Simulation summary

LAK on r²SCAN geometries run on underdense amorphous InGaZnO4 of density 5.53 g/cm³, O atom (bonded to 2 In and 1 Ga; 3.55 Å from the defect) at interstitial H (charge +1; as a hydroxyl; nearest metals Ga at 2.5 Å, In at 2.7 Å, In at 2.7 Å, In at 2.8 Å and Zn at 3.1 Å) (remark: such values missed their lab check; a learned potential made the glass) finished: quadrupole coupling C_Q of ¹⁷O = 4.21 MHz